Calculations on RbInTe2 (I4/mcm) with HSE06 yield a theoretical minimum direct band gap of 2.17 eV, a theoretical E_g (with SOC) of 1.58 eV and a theoretical E_g^dir (with SOC) of 2.14 eV. With HSE06, we obtain for CsYZnTe2Se (Cmcm) a theoretical minimum direct band gap of 2.12 eV, a theoretical E_g (with SOC) of 1.93 eV and a theoretical E_g^dir (with SOC) of 1.93 eV.